Simulation summary

Task: estimate the GW (G₀W₀@HSE06) result for LaSH (P-6m2) (at 12 GPa).
Answer: calculated smallest direct gap 3.683 eV